Simulation summary

Compound	Case	Functional	Remark	⁷¹Ga quadrupole coupling constant (C_Q) [MHz]	η$_{Q}$
amorphous oxide of In and Ga in the atomic ratio 1:5	Ga atom (bonded to 5 O; 2.47 Å from the defect) at interstitial H (charge -1; as a hydroxyl; nearest metals Ga at 2.5 Å, In at 2.7 Å, Ga at 2.7 Å, Ga at 2.9 Å and Ga at 2.9 Å)	DFT (r2SCAN)	such values missed their lab check; a learned potential made the glass; metals trap two of the electrons, and in HSE06 such forms are almost never as stable as charge +1	6.5	0.16
a-Ga$_{2}$O$_{3}$	Ga atom (bonded to 5 O; 3.50 Å from the defect) at an O vacancy holding two H (charge +2; as one H on metal and a hydroxyl; the missing O was bonded to 3 Ga; nearest metals Ga at 1.7 Å, Ga at 2.1 Å, Ga at 2.9 Å, Ga at 3.3 Å and Ga at 3.4 Å)	DFT (r2SCAN)	such values missed their lab check; a learned potential made the glass	8.6	0.34